First-principles data

DFT (LDA) gives an atomically thin sheet of monoclinic ordered HfSe1.25Te0.75 [#6] (1L) (remark: doubtful: it includes the strain energy of another functional's geometry) a formation enthalpy of -1.07 eV/atom.
DFT-HSE06 gives orthorhombic Mn4ScLuC4 [#22] a formation enthalpy of 0.38 eV/atom.
DFT-r2SCAN gives triclinic ordered In0.25Ga1.25Al0.5NP [#1] a formation enthalpy of -0.40 eV/atom.
vdW-DF-cx gives tetragonal ordered In0.8Ga0.2As0.2Sb0.8 [#119] (remark: doubtful: it includes the strain energy of another functional's geometry) a formation enthalpy of -0.09 eV/atom.
DFT-PBEsol predicts that Hf2Zr4PtAu3Ni2Al6 [Cm] has a formation enthalpy of -0.74 eV/atom.
DFT (LDA) predicts that monoclinic PtSn2NbSe8 [#10] (remark: doubtful: it includes the strain energy of another functional's geometry) has a formation enthalpy of -0.41 eV/atom.
DFT-HSE06 gives rhombohedral Pt3Sc2Mg2 [#166] (remark: doubtful: it includes the strain energy of another functional's geometry) a formation enthalpy of -1.13 eV/atom.
DFT-r2SCAN predicts that hexagonal Sn3Cu2 [#194] has a formation enthalpy of 0.07 eV/atom.
GAM gives InAl3P3Sb [Pm] a formation enthalpy of 0.15 eV/atom.
DFT-r2SCAN predicts that orthorhombic La2OSe2 [#63] has a formation enthalpy of -2.74 eV/atom.
r2SCAN+SOC predicts that orthorhombic IrTi3 [#71] (remark: doubtful: it includes the strain energy of another functional's geometry) has a formation enthalpy of -0.62 eV/atom.
SevenNet-l3i5 (machine-learned potential) predicts that Hf3Mn2Fe [P4/mmm] has a formation enthalpy of -0.24 eV/atom.
DFT-HSE06 predicts that KAlSe2 [C2/c] has a formation enthalpy of -1.29 eV/atom.
r2SCAN+SOC gives CsK4H5 [C2/m] a formation enthalpy of -0.27 eV/atom.
BEEF-vdW predicts that rhombohedral Ga2ZnRuSc4 [#166] (remark: doubtful: it includes the strain energy of another functional's geometry) has a formation enthalpy of -0.57 eV/atom.
SCAN+rVV10 gives cubic AuPt4Sc [#216] a formation enthalpy of -0.72 eV/atom.
DFT-HSE06 predicts that monoclinic AuY2P2O [#12] (remark: doubtful: it includes the strain energy of another functional's geometry) has a formation enthalpy of -1.82 eV/atom.
r2SCAN+rVV10 gives monoclinic ordered GeS0.25Se0.75 [#11] a formation enthalpy of -0.24 eV/atom.
PET-OMat-S (machine-learned potential) predicts that Pt10LiPdAg4 [Cmmm] has a formation enthalpy of -0.10 eV/atom.
DFT-HSE06 predicts that trigonal Zn2CdSe2Te [#156] has a formation enthalpy of -0.74 eV/atom.
SevenNet-l3i5 (machine-learned potential) predicts that orthorhombic PbSnIn2Ta8C4 [#44] has a formation enthalpy of -0.37 eV/atom.
DFT (LDA) predicts that tetragonal SnCuSb2 [#122] (remark: doubtful: it includes the strain energy of another functional's geometry) has a formation enthalpy of 0.12 eV/atom.
r2SCAN+SOC gives monoclinic HfY5P6 [#12] (remark: doubtful: it includes the strain energy of another functional's geometry) a formation enthalpy of -1.81 eV/atom.
DFT (LDA) gives a sheet of Sn2S3 [P21/m] (1 layer) (remark: doubtful: it includes the strain energy of another functional's geometry) a formation enthalpy of -0.42 eV/atom.
DFT-HSE06 predicts that monoclinic LaTaO4 [P21/c] has a formation enthalpy of -3.36 eV/atom.
HSE06+D3(BJ) predicts that Sn4TeS7 [Fmm2] has a formation enthalpy of -0.45 eV/atom.
DFT-r2SCAN gives orthorhombic Ni3Ge2 [#51] a formation enthalpy of -0.26 eV/atom.
DFT-PBEsol predicts that Sc8As2SeS5 [Immm] has a formation enthalpy of -1.81 eV/atom.
r2SCAN+SOC predicts that tetragonal In2ZnPd3 [#123] (remark: doubtful: it includes the strain energy of another functional's geometry) has a formation enthalpy of -0.55 eV/atom.
PET-OMat-S+D3(BJ) (machine-learned potential) gives monoclinic TiZr2S3Se3 [#8] a formation enthalpy of -1.40 eV/atom.
PET-OMat-S (machine-learned potential) predicts that tetragonal ordered Hf2Mo0.25W0.75Pb [#139] (remark: doubtful: it relaxed to a cell whose proportions differ from the given one's by over 8%) has a formation enthalpy of 0.00 eV/atom.
DFT (LDA) predicts that cubic magnesium germanide (remark: doubtful: it includes the strain energy of another functional's geometry) has a formation enthalpy of -0.26 eV/atom. Experiment gives it a formation enthalpy of -27.53 kcal/mol (298 K).